[r2SCAN] triclinic Y4Zr3O12 [No. 1]: calculated least direct gap = 4.93 eV
[r2SCAN] orthorhombic Ti4GeN2 [No. 63]: resistivity at 300 K of a square wire 8 nm wide in r2SCAN, with any correction for spin-orbit coupling = 37.5 μΩ cm, Drude lifetime of the electrons at 300 K in r2SCAN, with any correction for spin-orbit coupling = 13.1 fs, phonon-limited resistivity at 77 K by Ziman's formula in r2SCAN, with any correction for spin-orbit coupling = 3.46 μΩ cm, plasma energy in r2SCAN, with any correction for spin-orbit coupling = 2.93 eV, rise of the phonon-limited resistivity with temperature at 300 K in r2SCAN, with any correction for spin-orbit coupling = 0.431 % per K, ratio of the highest to the lowest resistivity by direction in r2SCAN, with any correction for spin-orbit coupling = 2.95
[r2SCAN] YNi4B [P6/mmm]: volume = 12.2 Å³/atom
[r2SCAN+DMFT at 600 K with no U on the anions and a fixed double counting, paramagnetic, from the conductivity under 0.5 eV] CoCr2Se4 [C2/m] (remark: as a metal, which may be false): plasma energy of the conductivity under 0.5 eV by DMFT = 2.53 eV
[r2SCAN] Y4Ga2O [P21/m]: free path beyond which half of the heat is carried at 300 K by the Boltzmann equation in r2SCAN = 18.5 nm, share of the heat-carrying phonons' scattering that is by four-phonon collisions at 300 K by the Boltzmann equation in r2SCAN = 11.8 %
[r2SCAN] monoclinic Ba2NdAlO5 [No. 4], (201) surface plane (remark: 4f levels left out): ionization energy = 3.84 eV
[r2SCAN+U] NiIrSbO6 [P42nm]: net magnetic moment = 0.00 μB/atom
[anisotropic Eliashberg theory in r2SCAN] tetragonal Tb4Se5 [No. 87]: superconducting temperature by anisotropic Eliashberg theory in r2SCAN, with any correction for spin-orbit coupling = 0.1 K